Simulation summary

Within vdW-DF-cx, Rb4Au2O(010) (C2/m) (6.5 Å thick) is found to have an E_vac − E_VBM of 2.7 eV.

Within DFT (r2SCAN), Rb5Au3O2(100) (Pbam) (7.3 Å thick) is found to have an E_vac − E_VBM of 2.7 eV.

Within rVV10, a 2D form of ordered MgBr0.5I1.5 (Pm) (2-layer) is found to have an E_vac − E_VBM of 6.4 eV.

β-lead(IV) oxide(110) (P4_2/mnm) (10.6 Å thick) was studied in HSEsol, where its E_vac − E_VBM equals 8.1 eV.